First-principles data

Compound, Case, Functional, Frozen-host vibration frequency of the carbon atom for the softer of its two modes transverse to the path [cm⁻¹], Higher of the two C vibrational frequencies perpendicular to the path (host atoms fixed) [cm⁻¹]
C at the transition state for diffusion into the ferromagnetic Ni(111) surface, "θ_C = 2.1 atoms/nm², between the lowest energy minima in the depth ranges 0–2.15 Å and 2.15–4.3 Å", rev-vdW-DF2, 822, 828